Relaxed structures from a DFT study of chd adsorbed on Ir(111) precovered with 2.5 Me-amd per nm²

They can include metastable forms and reference structures, such as a clean host or a free molecule. Learned potentials proposed many of the starting structures, and made any amorphous part.

A slab (C22H44Ir150N8), relaxed in rev-vdW-DF2 with the first 100 atoms held:
224
Lattice="13.643 0 0 -6.8215 11.8152 0 0 0 30" pbc="T T F"
Ir 1.364 0.788 6
Ir 4.093 0.788 6
Ir 6.821 0.788 6
Ir 9.55 0.788 6
Ir 12.279 0.788 6
Ir 0 3.151 6
Ir 2.729 3.151 6
Ir 5.457 3.151 6
Ir 8.186 3.151 6
Ir 10.914 3.151 6
Ir -1.364 5.514 6
Ir 1.364 5.514 6
Ir 4.093 5.514 6
Ir 6.822 5.514 6
Ir 9.55 5.514 6
Ir -2.729 7.877 6
Ir 0 7.877 6
Ir 2.729 7.877 6
Ir 5.457 7.877 6
Ir 8.186 7.877 6
Ir -4.093 10.24 6
Ir -1.364 10.24 6
Ir 1.364 10.24 6
Ir 4.093 10.24 6
Ir 6.822 10.24 6
Ir 0 0 8.228
Ir 2.729 0 8.228
Ir 5.457 0 8.228
Ir 8.186 0 8.228
Ir 10.914 0 8.228
Ir -1.364 2.363 8.228
Ir 1.364 2.363 8.228
Ir 4.093 2.363 8.228
Ir 6.822 2.363 8.228
Ir 9.55 2.363 8.228
Ir -2.729 4.726 8.228
Ir 0 4.726 8.228
Ir 2.729 4.726 8.228
Ir 5.457 4.726 8.228
Ir 8.186 4.726 8.228
Ir -4.093 7.089 8.228
Ir -1.364 7.089 8.228
Ir 1.364 7.089 8.228
Ir 4.093 7.089 8.228
Ir 6.821 7.089 8.228
Ir -5.457 9.452 8.228
Ir -2.729 9.452 8.228
Ir 0 9.452 8.228
Ir 2.729 9.452 8.228
Ir 5.457 9.452 8.228
Ir 0 1.575 10.456
Ir 2.729 1.575 10.456
Ir 5.457 1.575 10.456
Ir 8.186 1.575 10.456
Ir 10.914 1.575 10.456
Ir -1.364 3.938 10.456
Ir 1.364 3.938 10.456
Ir 4.093 3.938 10.456
Ir 6.822 3.938 10.456
Ir 9.55 3.938 10.456
Ir -2.729 6.301 10.456
Ir 0 6.301 10.456
Ir 2.729 6.301 10.456
Ir 5.457 6.301 10.456
Ir 8.186 6.301 10.456
Ir -4.093 8.665 10.456
Ir -1.364 8.665 10.456
Ir 1.364 8.665 10.456
Ir 4.093 8.665 10.456
Ir 6.821 8.665 10.456
Ir -5.457 11.027 10.456
Ir -2.729 11.027 10.456
Ir 0 11.027 10.456
Ir 2.729 11.027 10.456
Ir 5.457 11.027 10.456
Ir 1.364 0.788 12.684
Ir 4.093 0.788 12.684
Ir 6.821 0.788 12.684
Ir 9.55 0.788 12.684
Ir 12.279 0.788 12.684
Ir 0 3.151 12.684
Ir 2.729 3.151 12.684
Ir 5.457 3.151 12.684
Ir 8.186 3.151 12.684
Ir 10.914 3.151 12.684
Ir -1.364 5.514 12.684
Ir 1.364 5.514 12.684
Ir 4.093 5.514 12.684
Ir 6.822 5.514 12.684
Ir 9.55 5.514 12.684
Ir -2.729 7.877 12.684
Ir 0 7.877 12.684
Ir 2.729 7.877 12.684
Ir 5.457 7.877 12.684
Ir 8.186 7.877 12.684
Ir -4.093 10.24 12.684
Ir -1.364 10.24 12.684
Ir 1.364 10.24 12.684
Ir 4.093 10.24 12.684
Ir 6.822 10.24 12.684
Ir 2.739 0 14.911
Ir 8.177 0.015 14.937
Ir 10.912 0.017 14.9
Ir 12.265 2.346 14.91
Ir 4.081 2.351 14.917
Ir 6.838 2.355 14.898
Ir 9.549 2.36 14.908
Ir -2.728 4.739 14.897
Ir 0.015 4.721 14.912
Ir 2.724 4.724 14.917
Ir 5.454 4.724 14.873
Ir 8.188 4.746 14.902
Ir -4.091 7.092 14.912
Ir -1.384 7.087 14.938
Ir 1.37 7.091 14.927
Ir 4.068 7.08 14.906
Ir 6.835 7.086 14.896
Ir -2.7 9.437 14.92
Ir -0.004 9.449 14.922
Ir 2.712 9.448 14.893
Ir 5.453 9.447 14.868
Ir -5.444 9.471 14.918
Ir -6.795 11.807 14.905
Ir -1.348 11.804 14.889
Ir 1.391 2.373 14.953
Ir -0.017 1.575 17.041
Ir 5.47 1.568 17.049
Ir -1.377 3.92 17.04
Ir 9.552 3.932 17.032
Ir 6.798 3.951 17.041
Ir -0.026 6.279 17.037
Ir 5.449 6.292 17.043
Ir 6.799 8.667 17.043
Ir -2.695 11.023 17.046
Ir 2.772 11.003 17.041
Ir 5.465 10.999 17.044
Ir 4.139 3.936 17.059
Ir -4.106 8.682 17.058
Ir 1.388 8.702 17.138
Ir 4.11 8.677 17.057
Ir 2.742 1.558 17.201
Ir 8.204 1.606 17.2
Ir 10.924 1.554 17.198
Ir 1.347 3.955 17.194
Ir -2.769 6.261 17.204
Ir 2.727 6.292 17.197
Ir 8.167 6.299 17.175
Ir -5.457 11.028 17.195
Ir 0.018 11.053 17.19
Ir -1.402 8.653 17.277
N 8.451 1.912 19.242
N 8.291 6.374 19.239
C -0.339 8.278 19.249
C 0.853 9.131 19.164
C 0.533 10.602 19.214
H 12.587 0.408 19.348
N 2.792 1.304 19.255
N 10.717 1.343 19.257
N 1.3 4.224 19.258
N -3.057 5.955 19.257
N 2.684 6.111 19.261
N -5.359 11.193 19.259
H 6.46 2.524 19.38
H -0.38 3.002 19.375
H 3.853 3.1 19.427
H -1.066 5.362 19.397
H -0.156 7.215 19.439
H 6.367 7.16 19.351
H 3.834 7.852 19.425
C -1.657 8.809 19.428
H 6.845 9.69 19.434
H -2.511 10.79 19.361
H 1.449 11.173 19.434
H -2.434 8.091 19.696
H 1.694 8.806 19.793
C 2.206 0.286 19.9
C 9.591 1.666 19.899
C 2.011 5.153 19.908
C 9.412 6.077 19.893
C 11.796 0.731 20.038
C 3.618 2.217 20.041
C 7.362 2.524 20.003
C 0.441 3.331 20.03
C -1.952 5.411 20.039
C 7.072 6.625 20.001
C 7.64 10.143 20.045
C -1.848 10.186 20.023
C 3.495 7.023 20.064
H 6.103 0.199 20.281
H 4.576 1.747 20.324
H 7.594 3.577 20.252
H 6.583 5.681 20.309
H -5.287 9.338 20.302
C -0.536 10.932 20.251
H 0.975 2.426 20.355
H -2.171 4.383 20.377
H 4.394 6.518 20.461
H 4.619 11.659 20.592
H 12.252 1.441 20.752
H 7.143 1.978 20.935
H -0.005 3.825 20.907
H -1.713 6.035 20.921
H 7.254 7.251 20.89
H 2.93 7.448 20.911
H 3.111 2.556 20.959
H -2.396 10.076 20.979
H 7.176 10.532 20.967
H -0.129 10.643 21.245
C 2.394 0.168 21.4
C 9.58 1.748 21.412
C 2.083 5.131 21.422
C 9.381 5.86 21.392
H 3.393 0.502 21.698
H 9.13 2.693 21.743
H 9.94 4.956 21.664
H -4.545 10.95 21.739
H 8.975 0.932 21.842
H 10.585 1.685 21.837
H 1.738 4.182 21.838
H 3.118 5.285 21.756
H 8.363 5.75 21.773
H 1.658 0.786 21.944
H 1.475 5.94 21.862
H -3.785 6.703 21.921

A slab (C22H44Ir150N8), relaxed in rev-vdW-DF2 with the first 100 atoms held:
224
Lattice="13.643 0 0 -6.8215 11.8152 0 0 0 30" pbc="T T F"
Ir 1.364 0.788 6
Ir 4.093 0.788 6
Ir 6.821 0.788 6
Ir 9.55 0.788 6
Ir 12.279 0.788 6
Ir 0 3.151 6
Ir 2.729 3.151 6
Ir 5.457 3.151 6
Ir 8.186 3.151 6
Ir 10.914 3.151 6
Ir -1.364 5.514 6
Ir 1.364 5.514 6
Ir 4.093 5.514 6
Ir 6.822 5.514 6
Ir 9.55 5.514 6
Ir -2.729 7.877 6
Ir 0 7.877 6
Ir 2.729 7.877 6
Ir 5.457 7.877 6
Ir 8.186 7.877 6
Ir -4.093 10.24 6
Ir -1.364 10.24 6
Ir 1.364 10.24 6
Ir 4.093 10.24 6
Ir 6.822 10.24 6
Ir 0 0 8.228
Ir 2.729 0 8.228
Ir 5.457 0 8.228
Ir 8.186 0 8.228
Ir 10.914 0 8.228
Ir -1.364 2.363 8.228
Ir 1.364 2.363 8.228
Ir 4.093 2.363 8.228
Ir 6.822 2.363 8.228
Ir 9.55 2.363 8.228
Ir -2.729 4.726 8.228
Ir 0 4.726 8.228
Ir 2.729 4.726 8.228
Ir 5.457 4.726 8.228
Ir 8.186 4.726 8.228
Ir -4.093 7.089 8.228
Ir -1.364 7.089 8.228
Ir 1.364 7.089 8.228
Ir 4.093 7.089 8.228
Ir 6.821 7.089 8.228
Ir -5.457 9.452 8.228
Ir -2.729 9.452 8.228
Ir 0 9.452 8.228
Ir 2.729 9.452 8.228
Ir 5.457 9.452 8.228
Ir 0 1.575 10.456
Ir 2.729 1.575 10.456
Ir 5.457 1.575 10.456
Ir 8.186 1.575 10.456
Ir 10.914 1.575 10.456
Ir -1.364 3.938 10.456
Ir 1.364 3.938 10.456
Ir 4.093 3.938 10.456
Ir 6.822 3.938 10.456
Ir 9.55 3.938 10.456
Ir -2.729 6.301 10.456
Ir 0 6.301 10.456
Ir 2.729 6.301 10.456
Ir 5.457 6.301 10.456
Ir 8.186 6.301 10.456
Ir -4.093 8.665 10.456
Ir -1.364 8.665 10.456
Ir 1.364 8.665 10.456
Ir 4.093 8.665 10.456
Ir 6.821 8.665 10.456
Ir -5.457 11.027 10.456
Ir -2.729 11.027 10.456
Ir 0 11.027 10.456
Ir 2.729 11.027 10.456
Ir 5.457 11.027 10.456
Ir 1.364 0.788 12.684
Ir 4.093 0.788 12.684
Ir 6.821 0.788 12.684
Ir 9.55 0.788 12.684
Ir 12.279 0.788 12.684
Ir 0 3.151 12.684
Ir 2.729 3.151 12.684
Ir 5.457 3.151 12.684
Ir 8.186 3.151 12.684
Ir 10.914 3.151 12.684
Ir -1.364 5.514 12.684
Ir 1.364 5.514 12.684
Ir 4.093 5.514 12.684
Ir 6.822 5.514 12.684
Ir 9.55 5.514 12.684
Ir -2.729 7.877 12.684
Ir 0 7.877 12.684
Ir 2.729 7.877 12.684
Ir 5.457 7.877 12.684
Ir 8.186 7.877 12.684
Ir -4.093 10.24 12.684
Ir -1.364 10.24 12.684
Ir 1.364 10.24 12.684
Ir 4.093 10.24 12.684
Ir 6.822 10.24 12.684
Ir 0.021 0 14.909
Ir 2.736 0.004 14.914
Ir 10.918 0.015 14.893
Ir -1.359 2.364 14.914
Ir 4.083 2.354 14.914
Ir 6.829 2.375 14.899
Ir 9.571 2.35 14.903
Ir -2.718 4.72 14.888
Ir 2.727 4.725 14.921
Ir 5.477 4.71 14.919
Ir 8.185 4.724 14.905
Ir -1.355 7.093 14.886
Ir 1.375 7.082 14.928
Ir 4.075 7.075 14.905
Ir 6.838 7.081 14.904
Ir 9.532 7.087 14.902
Ir -2.7 9.439 14.915
Ir -0.005 9.447 14.917
Ir 2.717 9.44 14.888
Ir 5.454 9.447 14.869
Ir -5.451 9.482 14.921
Ir -1.35 11.802 14.889
Ir 1.355 11.804 14.889
Ir 1.388 2.373 14.964
Ir -0.003 4.701 14.975
Ir 5.479 1.554 17.043
Ir 8.193 1.568 17.043
Ir 9.541 3.938 17.029
Ir -2.756 6.319 17.028
Ir -0.03 6.299 17.046
Ir 5.446 6.317 17.048
Ir -2.701 11.02 17.047
Ir 2.749 11.027 17.028
Ir 5.454 11.01 17.043
Ir -0.016 1.569 17.059
Ir 4.13 3.928 17.059
Ir -4.108 8.674 17.05
Ir 1.382 8.706 17.135
Ir 4.108 8.683 17.052
Ir 6.793 8.67 17.053
Ir 2.742 1.558 17.198
Ir 10.906 1.57 17.184
Ir -1.423 3.954 17.202
Ir 1.361 3.959 17.212
Ir 6.828 3.951 17.202
Ir 2.737 6.298 17.18
Ir 8.167 6.312 17.186
Ir -5.478 11.035 17.204
Ir 0.022 11.057 17.208
Ir -1.414 8.646 17.279
N 2.838 1.286 19.247
N 11.017 1.655 19.246
N -2.096 3.923 19.21
N 7.175 4.014 19.246
H -2.379 5.989 19.197
N 2.741 6.136 19.239
C -0.344 8.231 19.237
C 0.845 9.094 19.164
C 0.508 10.565 19.237
N 1.438 4.189 19.283
N 8.059 6.18 19.252
N -5.498 11.321 19.258
H 6.556 2.029 19.374
H 4.107 2.944 19.4
H -0.16 7.161 19.413
H 3.795 7.941 19.392
H 8.612 8.187 19.363
C -1.667 8.75 19.429
H 6.431 10.132 19.435
H -2.525 10.733 19.38
H 3.819 11.419 19.391
H 0.206 2.508 19.453
H 1.414 11.14 19.475
H -2.432 8.021 19.707
H 1.684 8.763 19.796
C 2.151 0.343 19.896
C 11.232 2.804 19.884
C 7.662 5.079 19.895
C -2.149 5.185 19.928
C 2.115 5.161 19.909
C 10.687 0.482 20.049
C 3.759 2.107 20.025
C 7.024 2.784 20.016
C 3.631 7.025 19.983
C 8.413 7.351 20.048
C -1.872 10.12 20.044
C 0.694 3.24 20.11
H 4.626 6.557 20.123
C 7.182 10.599 20.087
H 4.641 1.527 20.336
H 8.008 2.381 20.328
C -0.556 10.853 20.293
H 6.096 0.121 20.384
H -1.184 5.451 20.403
H 9.705 0.593 20.546
H -0.075 3.746 20.711
H -2.95 5.21 20.683
H 9.326 7.188 20.651
H 7.589 7.648 20.72
H 7.656 9.799 20.679
H 11.447 0.281 20.824
H 1.351 2.691 20.798
H 6.663 11.281 20.783
H 3.288 2.527 20.931
H 6.396 2.923 20.914
H 3.225 7.317 20.963
H -2.431 10.001 20.991
H -0.141 10.514 21.268
C 2.303 0.206 21.398
C 11.142 2.805 21.395
C 7.746 5.007 21.406
C 2.196 5.183 21.423
H 3.312 0.483 21.721
H 10.124 2.556 21.738
H 8.3 4.111 21.721
H -4.699 10.988 21.716
H 11.808 2.032 21.806
H 11.432 3.761 21.837
H 6.737 4.93 21.844
H 3.246 5.166 21.751
H 8.238 5.878 21.843
H 1.745 6.106 21.821
H 1.587 0.847 21.941
H 1.685 4.337 21.886

A slab (C22H44Ir150N8), relaxed in rev-vdW-DF2 with the first 100 atoms held:
224
Lattice="13.643 0 0 -6.8215 11.8152 0 0 0 30" pbc="T T F"
Ir 1.364 0.788 6
Ir 4.093 0.788 6
Ir 6.821 0.788 6
Ir 9.55 0.788 6
Ir 12.279 0.788 6
Ir 0 3.151 6
Ir 2.729 3.151 6
Ir 5.457 3.151 6
Ir 8.186 3.151 6
Ir 10.914 3.151 6
Ir -1.364 5.514 6
Ir 1.364 5.514 6
Ir 4.093 5.514 6
Ir 6.822 5.514 6
Ir 9.55 5.514 6
Ir -2.729 7.877 6
Ir 0 7.877 6
Ir 2.729 7.877 6
Ir 5.457 7.877 6
Ir 8.186 7.877 6
Ir -4.093 10.24 6
Ir -1.364 10.24 6
Ir 1.364 10.24 6
Ir 4.093 10.24 6
Ir 6.822 10.24 6
Ir 0 0 8.228
Ir 2.729 0 8.228
Ir 5.457 0 8.228
Ir 8.186 0 8.228
Ir 10.914 0 8.228
Ir -1.364 2.363 8.228
Ir 1.364 2.363 8.228
Ir 4.093 2.363 8.228
Ir 6.822 2.363 8.228
Ir 9.55 2.363 8.228
Ir -2.729 4.726 8.228
Ir 0 4.726 8.228
Ir 2.729 4.726 8.228
Ir 5.457 4.726 8.228
Ir 8.186 4.726 8.228
Ir -4.093 7.089 8.228
Ir -1.364 7.089 8.228
Ir 1.364 7.089 8.228
Ir 4.093 7.089 8.228
Ir 6.821 7.089 8.228
Ir -5.457 9.452 8.228
Ir -2.729 9.452 8.228
Ir 0 9.452 8.228
Ir 2.729 9.452 8.228
Ir 5.457 9.452 8.228
Ir 0 1.575 10.456
Ir 2.729 1.575 10.456
Ir 5.457 1.575 10.456
Ir 8.186 1.575 10.456
Ir 10.914 1.575 10.456
Ir -1.364 3.938 10.456
Ir 1.364 3.938 10.456
Ir 4.093 3.938 10.456
Ir 6.822 3.938 10.456
Ir 9.55 3.938 10.456
Ir -2.729 6.301 10.456
Ir 0 6.301 10.456
Ir 2.729 6.301 10.456
Ir 5.457 6.301 10.456
Ir 8.186 6.301 10.456
Ir -4.093 8.665 10.456
Ir -1.364 8.665 10.456
Ir 1.364 8.665 10.456
Ir 4.093 8.665 10.456
Ir 6.821 8.665 10.456
Ir -5.457 11.027 10.456
Ir -2.729 11.027 10.456
Ir 0 11.027 10.456
Ir 2.729 11.027 10.456
Ir 5.457 11.027 10.456
Ir 1.364 0.788 12.684
Ir 4.093 0.788 12.684
Ir 6.821 0.788 12.684
Ir 9.55 0.788 12.684
Ir 12.279 0.788 12.684
Ir 0 3.151 12.684
Ir 2.729 3.151 12.684
Ir 5.457 3.151 12.684
Ir 8.186 3.151 12.684
Ir 10.914 3.151 12.684
Ir -1.364 5.514 12.684
Ir 1.364 5.514 12.684
Ir 4.093 5.514 12.684
Ir 6.822 5.514 12.684
Ir 9.55 5.514 12.684
Ir -2.729 7.877 12.684
Ir 0 7.877 12.684
Ir 2.729 7.877 12.684
Ir 5.457 7.877 12.684
Ir 8.186 7.877 12.684
Ir -4.093 10.24 12.684
Ir -1.364 10.24 12.684
Ir 1.364 10.24 12.684
Ir 4.093 10.24 12.684
Ir 6.822 10.24 12.684
Ir 2.735 0.004 14.912
Ir 10.913 0.018 14.901
Ir 1.385 2.369 14.94
Ir 4.082 2.355 14.914
Ir 6.825 2.371 14.898
Ir 9.552 2.364 14.916
Ir 12.263 2.352 14.904
Ir 0.018 4.725 14.902
Ir 2.731 4.727 14.924
Ir 5.46 4.724 14.916
Ir 8.181 4.704 14.941
Ir 10.898 4.719 14.89
Ir -4.095 7.092 14.87
Ir -1.356 7.098 14.881
Ir 1.385 7.096 14.934
Ir 6.805 7.077 14.901
Ir -2.702 9.441 14.915
Ir -0.001 9.45 14.916
Ir 2.722 9.436 14.892
Ir 5.452 9.445 14.881
Ir -5.448 9.482 14.92
Ir -6.803 11.81 14.903
Ir -1.355 11.802 14.886
Ir 1.359 11.804 14.891
Ir 4.097 7.056 14.978
Ir -0.032 1.568 17.039
Ir 5.461 1.553 17.047
Ir 8.171 1.55 17.045
Ir -1.364 3.964 17.026
Ir -2.741 6.309 17.04
Ir -0.037 6.292 17.03
Ir 8.218 6.339 17.041
Ir 6.819 8.676 17.05
Ir -2.712 11.021 17.045
Ir 2.755 11.025 17.041
Ir 4.104 3.92 17.056
Ir -4.114 8.65 17.059
Ir 4.099 8.692 17.073
Ir 5.454 11.01 17.051
Ir 2.73 1.574 17.191
Ir 10.912 1.591 17.191
Ir 6.819 3.92 17.163
Ir 9.582 3.946 17.184
Ir 1.33 3.957 17.172
Ir 2.709 6.289 17.215
Ir 5.503 6.299 17.226
Ir 1.375 8.72 17.153
Ir -5.465 11.043 17.206
Ir 0.005 11.062 17.185
Ir -1.423 8.641 17.269
N 2.744 1.414 19.248
N 6.7 3.929 19.219
N 9.874 3.893 19.239
N 1.2 4.138 19.227
C -0.397 8.268 19.246
C 0.769 9.164 19.169
C 0.409 10.627 19.23
N 10.751 1.727 19.251
H 7.789 2.145 19.335
H 0.06 2.381 19.286
N 2.489 6.09 19.284
N 5.904 6.127 19.27
H -2.648 10.709 19.309
N -5.421 11.319 19.266
H 3.814 3.209 19.395
H 8.914 5.741 19.424
H -0.198 7.202 19.425
C -1.734 8.752 19.414
H 4.261 11.488 19.431
H 3.583 7.847 19.523
H 6.648 9.986 19.464
H 1.303 11.217 19.495
H 5.619 8.182 19.581
H -2.488 8.002 19.677
H 1.613 8.881 19.805
C 2.137 0.419 19.903
C 10.417 2.855 19.886
C 0.284 3.248 19.932
C 6.256 4.986 19.892
C 1.751 5.154 19.896
H 7.269 7.603 19.89
C 3.518 2.365 20.038
C 7.124 2.754 19.972
C 9.608 5.111 19.999
C 6.199 7.356 20.005
C -1.983 10.127 19.994
C 11.158 0.576 20.054
H -0.675 3.753 20.148
C 7.47 10.373 20.077
H 6.274 2.113 20.248
H -3.111 5.704 20.152
C 3.129 7.07 20.151
C -0.697 10.909 20.245
H 5.907 0.171 20.282
H 12.21 0.658 20.387
H 4.439 1.898 20.427
H 8.1 9.516 20.383
H 3.916 6.605 20.76
H 2.417 7.553 20.84
H 10.508 0.437 20.935
H 2.946 2.765 20.893
H 0.71 2.855 20.871
H 7.677 3.026 20.884
H -2.555 10.017 20.934
H 9.155 4.898 20.981
H 7.034 10.841 20.976
H 5.975 7.288 21.082
H -0.298 10.626 21.243
C 2.299 0.322 21.407
C 10.672 2.968 21.377
C 6.12 4.882 21.401
C 1.54 5.293 21.39
H 11.006 3.979 21.639
H 1.02 6.239 21.613
H 3.287 0.678 21.717
H 11.447 2.267 21.702
H 5.776 3.877 21.677
H 0.943 4.483 21.812
H 5.386 5.6 21.782
H -4.625 11.104 21.751
H 1.545 0.93 21.937
H 7.071 5.064 21.928
H 2.502 5.324 21.923
H 9.761 2.757 21.962

A slab (C22H44Ir150N8), relaxed in rev-vdW-DF2 with the first 100 atoms held:
224
Lattice="13.643 0 0 -6.8215 11.8152 0 0 0 30" pbc="T T F"
Ir 1.364 0.788 6
Ir 4.093 0.788 6
Ir 6.821 0.788 6
Ir 9.55 0.788 6
Ir 12.279 0.788 6
Ir 0 3.151 6
Ir 2.729 3.151 6
Ir 5.457 3.151 6
Ir 8.186 3.151 6
Ir 10.914 3.151 6
Ir -1.364 5.514 6
Ir 1.364 5.514 6
Ir 4.093 5.514 6
Ir 6.822 5.514 6
Ir 9.55 5.514 6
Ir -2.729 7.877 6
Ir 0 7.877 6
Ir 2.729 7.877 6
Ir 5.457 7.877 6
Ir 8.186 7.877 6
Ir -4.093 10.24 6
Ir -1.364 10.24 6
Ir 1.364 10.24 6
Ir 4.093 10.24 6
Ir 6.822 10.24 6
Ir 0 0 8.228
Ir 2.729 0 8.228
Ir 5.457 0 8.228
Ir 8.186 0 8.228
Ir 10.914 0 8.228
Ir -1.364 2.363 8.228
Ir 1.364 2.363 8.228
Ir 4.093 2.363 8.228
Ir 6.822 2.363 8.228
Ir 9.55 2.363 8.228
Ir -2.729 4.726 8.228
Ir 0 4.726 8.228
Ir 2.729 4.726 8.228
Ir 5.457 4.726 8.228
Ir 8.186 4.726 8.228
Ir -4.093 7.089 8.228
Ir -1.364 7.089 8.228
Ir 1.364 7.089 8.228
Ir 4.093 7.089 8.228
Ir 6.821 7.089 8.228
Ir -5.457 9.452 8.228
Ir -2.729 9.452 8.228
Ir 0 9.452 8.228
Ir 2.729 9.452 8.228
Ir 5.457 9.452 8.228
Ir 0 1.575 10.456
Ir 2.729 1.575 10.456
Ir 5.457 1.575 10.456
Ir 8.186 1.575 10.456
Ir 10.914 1.575 10.456
Ir -1.364 3.938 10.456
Ir 1.364 3.938 10.456
Ir 4.093 3.938 10.456
Ir 6.822 3.938 10.456
Ir 9.55 3.938 10.456
Ir -2.729 6.301 10.456
Ir 0 6.301 10.456
Ir 2.729 6.301 10.456
Ir 5.457 6.301 10.456
Ir 8.186 6.301 10.456
Ir -4.093 8.665 10.456
Ir -1.364 8.665 10.456
Ir 1.364 8.665 10.456
Ir 4.093 8.665 10.456
Ir 6.821 8.665 10.456
Ir -5.457 11.027 10.456
Ir -2.729 11.027 10.456
Ir 0 11.027 10.456
Ir 2.729 11.027 10.456
Ir 5.457 11.027 10.456
Ir 1.364 0.788 12.684
Ir 4.093 0.788 12.684
Ir 6.821 0.788 12.684
Ir 9.55 0.788 12.684
Ir 12.279 0.788 12.684
Ir 0 3.151 12.684
Ir 2.729 3.151 12.684
Ir 5.457 3.151 12.684
Ir 8.186 3.151 12.684
Ir 10.914 3.151 12.684
Ir -1.364 5.514 12.684
Ir 1.364 5.514 12.684
Ir 4.093 5.514 12.684
Ir 6.822 5.514 12.684
Ir 9.55 5.514 12.684
Ir -2.729 7.877 12.684
Ir 0 7.877 12.684
Ir 2.729 7.877 12.684
Ir 5.457 7.877 12.684
Ir 8.186 7.877 12.684
Ir -4.093 10.24 12.684
Ir -1.364 10.24 12.684
Ir 1.364 10.24 12.684
Ir 4.093 10.24 12.684
Ir 6.822 10.24 12.684
Ir 2.737 0.001 14.913
Ir 10.922 0.013 14.906
Ir 9.573 2.347 14.908
Ir -1.36 2.361 14.905
Ir 1.385 2.351 14.909
Ir 4.087 2.355 14.908
Ir 6.829 2.374 14.899
Ir -2.715 4.715 14.899
Ir -0.018 4.718 14.919
Ir 2.729 4.746 14.912
Ir 5.478 4.714 14.914
Ir 8.187 4.723 14.901
Ir -1.361 7.101 14.886
Ir 1.377 7.096 14.927
Ir 4.088 7.085 14.909
Ir 6.839 7.08 14.912
Ir 9.532 7.082 14.903
Ir -2.702 9.44 14.912
Ir 2.739 9.431 14.935
Ir 5.438 9.435 14.916
Ir -5.453 9.476 14.917
Ir -0.004 9.452 14.915
Ir -6.801 11.803 14.914
Ir -1.35 11.802 14.888
Ir 1.361 11.802 14.888
Ir 5.467 1.564 17.045
Ir 8.201 1.57 17.048
Ir 9.552 3.935 17.031
Ir -2.748 6.306 17.038
Ir -0.018 6.28 17.034
Ir 5.458 6.295 17.048
Ir -2.703 11.026 17.044
Ir 2.756 11.046 17.039
Ir 0.001 1.582 17.051
Ir 1.356 3.929 17.053
Ir 4.098 3.944 17.056
Ir -4.111 8.663 17.051
Ir 1.34 8.727 17.136
Ir 6.822 8.667 17.058
Ir 5.471 11.022 17.057
Ir 2.732 1.592 17.181
Ir 10.915 1.587 17.199
Ir 6.824 3.937 17.181
Ir -1.382 3.955 17.206
Ir 2.709 6.288 17.178
Ir 8.172 6.294 17.195
Ir 4.089 8.642 17.204
Ir -5.45 11.055 17.208
Ir 0.013 11.078 17.188
Ir -1.42 8.642 17.276
N 2.712 1.468 19.237
N -1.735 3.885 19.247
N 7.081 3.98 19.23
N 2.739 6.402 19.236
C 0.794 9.187 19.169
C 0.436 10.65 19.236
N 11.069 1.706 19.258
H -1.911 5.954 19.331
N 8.132 6.066 19.259
C -0.379 8.308 19.251
N 4.056 8.331 19.256
H -2.604 10.771 19.293
N -5.315 11.285 19.27
H 6.1 2.15 19.371
H 3.773 3.269 19.385
H 1.308 4.881 19.375
H -0.18 7.248 19.437
H 8.912 7.985 19.408
C -1.714 8.798 19.422
H 7.281 9.506 19.444
H 3.384 11.635 19.416
H 5.098 10.109 19.468
H 1.322 11.244 19.497
H -2.457 8.052 19.71
H 1.651 8.87 19.784
C 2.107 0.481 19.901
C 11.524 2.781 19.898
C 7.695 4.97 19.884
C 3.459 7.316 19.889
C 3.39 2.472 20.042
C 6.797 2.757 19.966
C -1.714 5.12 20.024
C 1.908 5.518 20.044
C -1.959 10.18 19.991
C 10.593 0.604 20.08
H 7.713 2.146 20.1
C 8.666 7.148 20.074
C 4.727 9.298 20.103
C 7.712 10.268 20.103
H 5.956 0.207 20.311
C -0.665 10.942 20.256
H -0.741 5.302 20.512
H 4.246 2.04 20.587
H 9.595 6.858 20.599
H 5.588 8.853 20.629
H 11.401 0.163 20.688
H 2.506 4.855 20.685
H 1.223 6.095 20.692
H 6.903 10.685 20.727
H 9.777 0.921 20.757
H 2.709 2.926 20.779
H -2.505 5.134 20.791
H 7.932 7.502 20.82
H -5.194 9.776 20.76
H 4.041 9.724 20.859
H -2.552 10.086 20.922
H 6.34 2.951 20.951
H -0.273 10.637 21.251
C 2.108 0.551 21.415
C 11.614 2.751 21.41
C 7.896 4.817 21.378
C 3.601 7.224 21.395
H 8.337 3.836 21.604
H 11.994 1.777 21.748
H 4.632 7.445 21.699
H 3.13 0.684 21.798
H 1.521 1.422 21.752
H -1.351 3.524 21.785
H 8.553 5.584 21.793
H 3.348 6.23 21.769
H 10.631 2.896 21.888
H 6.933 4.871 21.913
H 2.947 7.952 21.904
H -5.135 11.478 21.886
